Computed values

Within DFT-HSE06, Y4InGaN6 (#10) (in the Sc4InGaN6 lattice) is found to have an average nearest-neighbor distance ⟨dNN⟩ of 2.204 Å and an average of the 6 shortest interatomic distances from the Y site of 2.273 Å.
ordered Mg0.5Zn0.5O (#187) (at a pressure of 4 GPa) was studied in PBEsol on HSE06 bands+SOC, where its spherically averaged electron mobility μn (300 K) equals 247.3 cm²/Vs, its in-plane (basal) electron mobility at 300 K equals 260.9 cm²/Vs and its electron mobility (∥ c, 300 K) equals 220.1 cm²/Vs.
Within DFT-PBEsol, Na2Tl3Br5 (#12) is found to have a directional harmonic mean hole mass ⟨1/mh*⟩⁻¹ of 0.979 mₑ, a Hill shear modulus of 8.30 GPa, an E_VRH of 21.73 GPa, a Poisson's ratio (Voigt–Reuss–Hill average) of 0.310 and a speed of sound (longitudinal, polycrystalline) of 2.322 km/s.
BaSiCl6 (#225) was studied in DFT-PBEsol, where its electron effective mass m* equals 0.56 mₑ.
Within DFT-HSE06, Sc3AlN4 (I4/mmm) (-1% biaxial strain in the (001) plane) is found to have an ε⊥ (normal to the (001) plane) of 0.643 %.
Within r2SCAN0, Ga2Al2N3P (#35) is found to have a calculated min. direct gap of 1.823 eV.
Within r2SCAN+D3(BJ), Hf3S2Se2Te2 (#156) (-1.5% equibiaxial strain in (0001)) is found to have an a-axis lattice constant of 3.718 Å, a lattice parameter c of 19.12 Å, a crystallographic density Dx of 7.346 g/cc, an average nearest-neighbor distance ⟨dNN⟩ of 2.647 Å, a minimum distance from S to its nearest neighbors of 2.522 Å and a distance from sulfur to the furthest atom in its first coordination sphere of 2.550 Å.
chalcopyrite ZnSnP2 (I-42d) (+1.6% biaxial strain in the (100) plane) was studied in PET-OMat-S+D3(BJ) (machine-learned potential), where its energy difference ΔE with respect to the unstrained lattice equals 3.597 meV atom⁻¹ and its mean in-plane normal stress in the tension-positive convention equals 1.565 GPa.